Simulation summary

At the LAK on r2SCAN geometries level, an O atom (neighbours Ga at 1.81 Å (which has 3 O), Zn at 2.06 Å (4 O), In at 2.19 Å (5 O); 2.81 Å from the defect) at an O vacancy (charge +1; the missing O was bonded to 1 In, 1 Ga and 2 Zn; nearest metals Ga at 1.8 Å, Zn at 2.1 Å, Zn at 2.1 Å, In at 2.7 Å and In at 3.2 Å) in InGaZnO<sub>4</sub> (amorphous) (remark: not checked against measurements; a learned potential made the glass; this form is never the stable one in HSE06) shows a ¹⁷O isotropic hyperfine coupling constant of -57.6 MHz, a principal ¹⁷O hyperfine coupling constant of smallest magnitude of -41.6 MHz, a ¹⁷O hyperfine coupling A<sub>yy</sub> (intermediate-magnitude principal value) of -42.4 MHz and a largest-magnitude principal component of the oxygen-17 hyperfine interaction of -88.8 MHz.
According to r²SCAN, an O atom (neighbours Ga at 1.82 Å (which has 4 O), Ga at 1.88 Å (4 O), Ga at 1.98 Å (5 O); 2.35 Å from the defect) at interstitial H (charge 0; as unbonded H; nearest metals Ga at 2.4 Å, Ga at 2.7 Å, Ga at 2.8 Å, Ga at 2.9 Å and Ga at 3.0 Å) in amorphous Ga2O3 (remark: a learned potential made the glass; this form is never the stable one in HSE06) has a ¹⁷O isotropic hyperfine coupling constant of -42.0 MHz, a principal ¹⁷O hyperfine coupling constant of smallest magnitude of -31.9 MHz, a ¹⁷O hyperfine coupling A<sub>yy</sub> (intermediate-magnitude principal value) of -32.6 MHz and a largest-magnitude principal component of the oxygen-17 hyperfine interaction of -61.6 MHz.
At the LAK on r2SCAN geometries level, an O atom (neighbours Ga at 1.87 Å (which has 3 O), Ga at 1.90 Å (5 O), Zn at 1.99 Å (5 O), Zn at 2.44 Å (4 O); 2.66 Å from the defect) at an O vacancy (charge +1; the missing O was bonded to 1 Ga and 2 Zn; nearest metals Ga at 1.5 Å, Zn at 2.1 Å, Zn at 2.2 Å, Ga at 2.9 Å and Ga at 3.2 Å) in amorphous gallium zinc oxide with an atomic Ga:Zn ratio of 1:1 (remark: not checked against measurements; a learned potential made the glass; this form is never the stable one in HSE06) shows a ¹⁷O isotropic hyperfine coupling constant of -82.0 MHz, a principal ¹⁷O hyperfine coupling constant of smallest magnitude of -65.0 MHz, a ¹⁷O hyperfine coupling A<sub>yy</sub> (intermediate-magnitude principal value) of -66.0 MHz and a largest-magnitude principal component of the oxygen-17 hyperfine interaction of -116 MHz.